Crystal, Case, Functional, Remark, Result
"SnO2 (tetragonal, P42/mnm) with 6.25% Mo occupancy of the Sn site (1.7×10²¹ cm⁻³)", "periodic array of neutral dopants, at the undoped r2SCAN lattice, no spin-orbit coupling", HSE06 on r2SCAN geometries, not checked against measurements; other states lie between the host-like edges, calculated gap between the doped cell's filled and empty bands (at the sampled k-points) 0.850 eV
"splitting of surface-bound SiHF2 into surface-bound SiF2 and one hydrogen adatom on the nickel/silicon-terminated (010) face of NiSi (b the shortest axis, c the longest)", -, harmonic transition-state theory on optB88-vdW//rev-vdW-DF2, the same calculation in rev-vdW-DF2 missed its lab check on barriers, "log10 of the forward rate constant in s⁻¹ (200 °C) 10.8; log10 of the forward rate constant in s⁻¹ (300 °C) 11.3; log10 of the forward rate constant in s⁻¹ (400 °C) 11.6; log10 of the backward rate constant in s⁻¹ (300 °C, per site at unit coverages) 7.4"